Simulation summary

* Mg at the [1-10]-tilt Σ11 (332) symmetric grain boundary in fcc Al, 0.89 solute atoms per nm²: DFT (PBEsol) (remark: the same calculation in r2SCAN missed its lab check) strongest-binding-site segregation energy, relative to the most stable site in bulk Al (negative if bound) -0.23 eV